Computed values

| crystal | symmetry | case | functional | remark | result |
|---|---|---|---|---|---|
| fluorite-type PtAl2 | Fm-3m | +1% biaxial strain in the (001) plane | MACE-MPA-0 (machine-learned potential) | without LO-TO splitting | highest zone-center phonon 289 cm-1 |
| pyrophanite (manganese metatitanate) | - | (0001) in-plane biaxial strain of -4.5% | AM05 | - | computed band gap 1.15 eV |
| Zn3GaN | Pm-3m, no. 221 | - | AM05 | - | volume 13.9 Å³/atom |
| Si2GeO6 | C222, no. 21 | (100) in-plane biaxial strain of +1% | PBEsol | doubtful | hole mass (harmonic mean over directions) 2.768 m_e |